When PdZnZr4 in P4/mmm is calculated with r²SCAN+D3(BJ), the electronic density of states near the Fermi level (within about 0.2 eV) is 0.648 states/eV per atom.
When N2Sr in I4/mmm is calculated with DFT (PBEsol), the electronic density of states near the Fermi level (within about 0.2 eV) is 0.483 states/eV per atom, the average vF is 5.400 10⁵ m/s, the directionally averaged bare plasma frequency is 5.238 eV, the in-plane Drude plasma frequency is 4.376 eV, the Drude plasma frequency for light polarized along c is 6.633 eV and the orientationally averaged ρλ figure of merit is 10.75 10⁻¹⁶ Ω m².